HSE06 run on Zr3ZnN in Cmcm, (110) slab, 6.4 Å film finished: work function = 3.18 eV
GGA-PBEsol run on CrIr2Pd in R-3m, (11-20) slab, 8.0 Å film finished: work function = 4.79 eV
HSEsol run on CaNiIn2 in Cmcm, (001) surface, 3.8 Å film finished: work function = 3.57 eV
LDA run on Ta2WCo9, (0001) film, about 12 Å thick ({111} on the underlying cubic axes), with Ir for the outermost Co finished: work function = 5.05 eV